Computed values

formula, case, functional, remark, result
amorphous Al2O3 surface with an OH density of 7.2 nm⁻², "reaction O-H* + MoCp2H2 → O-MoH2(C5H5)* + CpH (MoCp2H2 = bis(cyclopentadienyl)dihydridomolybdenum) at a full inhibitor layer of acetic acid (bound by AcOH + OH* → C2H3O2* + H2O; 5.4 per nm²), 1.11 nm² cell", r2SCAN+rVV10, one patch of a glass that a learned potential made; the reference layer relaxed to a lower form; the slab has a lower form, Bader charge of the reacting O atom at the transition state -1.41 e; Bader charge of the reacting H atom at the transition state 0.45 e; Bader charge of the reacting Mo atom at the transition state 1.59 e; Bader charge of the reacting C atom at the transition state -0.23 e
amorphous HfO2 surface with an OH density of 6.7 nm⁻², "reaction O-H* + HfCpCl3 → O-HfCl3* + CpH (HfCpCl3 = trichloro(cyclopentadienyl)hafnium) at a full inhibitor layer of (dimethylamino)trimethylsilane (bound by SiMe3(NMe2) + H* → SiC3H9* + C2H7N; 2.5 per nm²), less one molecule per cell,, 1.19 nm² cell", r2SCAN+rVV10, one patch of a glass that a learned potential made, Bader charge of the reacting O atom at the transition state -1.27 e; Bader charge of the reacting H atom at the transition state 0.40 e; Bader charge of the reacting Hf atom at the transition state 2.53 e; Bader charge of the reacting C atom at the transition state -0.18 e
amorphous SiO2 surface with an OH density of 4.1 nm⁻², "reaction O-H* + MoCl5 → O-MoCl4* + HCl at a full inhibitor layer of CF3COOH (bound by CF3COOH + OH* → C2O2F3* + H2O; 3.4 per nm²), 1.45 nm² cell", r2SCAN+rVV10, one patch of a glass that a learned potential made; the slab has a lower form, Bader charge of the reacting O atom at the transition state -1.42 e; Bader charge of the reacting H atom at the transition state 0.49 e; Bader charge of the reacting Mo atom at the transition state 2.16 e; Bader charge of the reacting Cl atom at the transition state -0.43 e